Simulation summary

Al3As2P (space group P3m1)
functional: GFN1-xTB (tight binding)
volume: 21.5 Å³/atom

RbO (space group P6_3/mmc)
functional: DFT-PBEsol
volume: 20.5 Å³/atom

LiBPbO4 (space group I-4)
functional: SevenNet-0 (machine-learned potential)
volume: 12.3 Å³/atom

NiZr6Te2 (space group P-62m)
functional: rSCAN
density of states within about 0.2 eV of the Fermi level: 0.539 states/eV per atom

TiZrPb2O6 (space group P4mm)
functional: PET-OMAD-S+D3(BJ) (machine-learned potential)
volume: 13.1 Å³/atom

Mn2SeTe (space group P-6m2), (0001) in-plane biaxial strain of +2.4%
functional: DFT-PBE
lattice constant a: 4.015 Å
lattice constant c: 6.219 Å
density: 6.053 g/cm³
mean distance to the nearest neighbour: 2.764 Å
shortest distance from Te to its first shell of neighbours: 2.849 Å
longest distance from Te to its first shell of neighbours: 2.849 Å

Ru2CrLi (space group Fm-3m), (001) in-plane biaxial strain of +0.5%
functional: DFT-PBE
remark: without LO-TO splitting
highest zone-center phonon frequency: 499 cm-1

rock-salt NbN
functional: LDA (VWN)
density of states within about 0.2 eV of the Fermi level: 0.478 states/eV per atom

K3Br2I (space group P-6m2)
functional: SevenNet-0 (machine-learned potential)
shear modulus (Hill average): 5.10 GPa
Young's modulus (Hill average): 12.77 GPa
elastic constant C11: 13.97 GPa
elastic constant C12: 4.96 GPa
elastic constant C13: 4.66 GPa
elastic constant C33: 22.22 GPa

Ga3AlN4 (space group Pm), +4.5% shear strain between [010] and [001]
functional: DFT-r2SCAN
mean electron effective mass: 0.22 m_e

GdZnPO (space group R-3m)
functional: DFT-PBE
largest spin moment on one atom: 6.876 μB

ZrOSe (space group F-43m)
functional: DFT-r2SCAN
formation energy: -1.70 eV/atom

Mg2CdZn2O5 (space group R3m), +0.75% biaxial strain in the (10-10) plane
functional: DFT (LDA)
mean electron effective mass: 0.17 m_e

AsTaS4 (space group Cmmm)
functional: DFT-PBE
volume: 21.6 Å³/atom

VNb4TaN6 (space group P-6), uniaxial strain ε = +1% along [1-100]
functional: DFT-r2SCAN
volume: 11.1 Å³/atom

Lu2Si2O7 (space group Fd-3m), uniaxial strain ε = -0.5% along [110]
functional: DFT-r2SCAN
density: 7.976 g/cm³
mean distance to the nearest neighbour: 1.879 Å
shortest distance from Si to its first shell of neighbours: 1.806 Å
longest distance from Si to its first shell of neighbours: 1.817 Å
mean transverse strain: 0.134 %
experimental value: unstrained Lu2Si2O7 (thortveitite type, monoclinic, C2/m): density 6.23 g/cm³

Ir3Co7 (space group P3m1)
functional: PET-OMat-S (machine-learned potential)
formation energy: 0.04 eV/atom

TlAgTeO3 (space group Iba2), +3.38% shear deformation between [100] and [010]
functional: DFT-PBE
hole mass (harmonic mean over directions): 4.106 m_e

InScN2 (space group P-3m1), uniaxial strain ε = -2.4% along [0001]
functional: DFT-PBE
remark: doubtful
static dielectric constant: 44.7

Na4P3Br3 (space group Imm2)
functional: HSE06@PBE
theoretical band gap: 2.43 eV

rhombohedral Sb, (0001) in-plane biaxial strain of +2%
functional: PBE+D3
energy relative to the unstrained cell: 7.654 meV/atom
mean in-plane stress, positive in tension: 1.917 GPa

Al2InN3 (space group Immm), on the lattice of Sc2InN3
functional: DFT-PBE
lowest optical phonon at the zone centre (negative if imaginary): -289.1 cm⁻¹

Mo3WZrHf (space group R3m), +3% biaxial (0001) strain at constant perpendicular cell length
functional: DFT-PBEsol
density of states within about 0.2 eV of the Fermi level: 0.532 states/eV per atom
energy relative to the unstrained cell: 43.76 meV/atom
mean in-plane stress, positive in tension: 12.29 GPa

BaPb2As2O8 (space group P1), +2% biaxial strain in the (010) plane
functional: GLLB-SC
theoretical smallest direct gap: 5.730 eV